Formula	Case	Theory	Remark	Core-level P 2p3/2 binding-energy shift (relative to P bonded to 3 H in gaseous PH3) [eV]
bare (10-10) face of beta-Si3N4	P atom (bonded to 3 H, and to Si of the surface) of intact adsorbed PH3, coverage 0.76 × 10¹⁴ cm⁻²	HSE06 ΔSCF on r²SCAN+rVV10 geometries	not checked against measurements	2.01
clean surface of Al2O3 in the amorphous phase	P atom (bonded to 3 H, and to Al of the surface) of intact adsorbed PH3, coverage 0.90 × 10¹⁴ cm⁻²	HSE06 ΔSCF on r²SCAN+rVV10 geometries	not checked against measurements; one small patch, and a learned potential made the glass	0.98
HfO2(001) (monoclinic, hydroxylated, bridging OH at 7.6 nm⁻²)	P atom (bonded to 3 H, and to Hf of the surface) of intact adsorbed PH3, coverage 0.95 × 10¹⁴ cm⁻²	PBEsol ΔSCF on r²SCAN+rVV10 geometries	not checked against measurements	-0.55